* Cu4Si2TeSe5 [Cm]: PET-MAD-S 1.6 (machine-learned potential) enthalpy of formation -0.32 eV/atom
* TiAu3NaTe4 [P-43m]: r²SCAN enthalpy of formation -0.49 eV/atom